Compound  Symmetry  Case  Functional  Result
Sn3SeS2  #14  -  r2SCAN meta-GGA  formation energy per atom -0.47 eV per atom
IrYP  #109  -  isotropic Eliashberg theory in PBEsol  superconducting critical temperature T_c from the isotropic Eliashberg equations 4.7 K
Al2MgGe2  #164  -  r2SCAN meta-GGA  cell volume per atom 19.6 Å3/atom
PbSn3Te4  Pm-3m  -  HSE06 hybrid DFT  calculated electronic band gap 0.28 eV
BiGaPd2Zr2  #122  -  r2SCAN meta-GGA  cell volume per atom 21.1 Å3/atom
LaP5 (lanthanum pentaphosphide)  #11  -  r2SCAN meta-GGA  magnetic moment per atom 0.00 μB per atom
Dy2CCl2  P-3m1  temperature: 300  Boltzmann equation in r2SCAN+rVV10  κ_l,avg (300 K, phonon BTE, r2SCAN) 8.05 W m-1 K-1; lowest principal lattice thermal conductivity at 300 K from the phonon Boltzmann equation with r2SCAN force constants 1.58 W m-1 K-1; κ_lat anisotropy (most conductive over least conductive direction) at T = 300 K in r2SCAN with a dispersion correction 7.1; mode-averaged phonon linewidth normalized by frequency at 300 K in r2SCAN with van der Waals corrections 1.6 %; r2SCAN BTE coherent share of κ_lat at 300 K 1 %
Re7Sr4O28Cl  #1  -  r2SCAN, from the elastic constants  longitudinal elastic wave velocity of the polycrystalline aggregate 2.34 km s⁻¹; polycrystalline transverse sound velocity 1.35 km s⁻¹; elastic Debye temperature 161 K
NiLiF6  #148  -  r2SCAN+U  maximum local magnetic moment 0.14 μ_B; μ_0M 0.14 T; abs(P(E_F)) 100 %; energy by which FM order is favored over the best competing order 113 meV per magnetic atom
KNO3 (nitrate of potash)  #160  gap: G0W0  the Bethe-Salpeter equation (on r2SCAN's bands)  lowest singlet exciton binding energy from the Bethe–Salpeter equation 4.483 eV; energy offset ΔE of the lowest optically bright exciton from the lowest singlet state 3316 meV; exciton singlet–triplet splitting 414.4 meV
Pt6KB4  #164  -  r2SCAN meta-GGA  energy width of the hyperbolic regime 0.00 eV; CIELAB chroma 6; L* 74; a* value 0.00; b* value 6; plasma energy (minimum over polarisation directions) 3.93 eV
Zn2CsSb2  #139  -  r2SCAN meta-GGA  minimum over directions of the r2SCAN phonon-limited resistivity ρ at 300 K 25.46 μΩ·cm; r2SCAN electrical resistivity anisotropy ratio (max/min) 97.67; Ziman resistivity ρ_e-ph at T = 77 K (r²SCAN) 8.59 μΩ·cm; r2SCAN relative temperature coefficient of the electron-phonon resistivity, d(ln ρ)/dT, at 300 K 0.34 % per K; Drude relaxation time at 300 K (r2SCAN) 8.7 fs; r2SCAN plasma frequency 3.84 eV
BeNiSi3  #156  -  r2SCAN meta-GGA  cell volume per atom 15.3 Å3/atom
YIn2  Imma  -  r2SCAN, quasi-harmonic to first order  mean linear thermal expansion coefficient at 300 K from r2SCAN 15.4 ppm/K; mean α_L (r²SCAN, 300–1000 K) 15.8 ppm/K; average Grüneisen parameter at 300 K (r2SCAN) 1.75; constant-volume thermal pressure coefficient at 300 K from the r2SCAN functional 2.79 MPa/K
RbIr4Si3  P4/mmm  -  r2SCAN meta-GGA  formation energy per atom -0.50 eV per atom
SnSbSF3  P1  -  r2SCAN meta-GGA  magnetic moment per atom 0.00 μB per atom